At the PET-OMAD-S (machine-learned potential) level, Ti2Ta3WC3 in P3m1, trigonal shows a second-order elastic constant C44 of 73.29 GPa, a Poisson's ratio (Hill) of 0.292, a longitudinal wave velocity of the polycrystalline aggregate of 5.315 km s⁻¹, a transverse wave speed c_T in a polycrystalline solid of 2.879 km s⁻¹ and a Debye temperature from elastic constants of 406.2 K.

At the PBEsol level, TiW3 in Fm-3m shows a second-order elastic constant C44 of 87.26 GPa, a Poisson's ratio (Hill) of 0.343, a longitudinal wave velocity of the polycrystalline aggregate of 4.946 km s⁻¹, a transverse wave speed c_T in a polycrystalline solid of 2.419 km s⁻¹ and a Debye temperature from elastic constants of 324.3 K.